PBEsol on r²SCAN geometries gives Ca on Os's site in OsAl (space group Pm-3m) (remark: not checked against measurements) a defect formation energy of dissolved Ca, chemical potentials fixed by bulk Ca and bulk Os of 2.16 eV.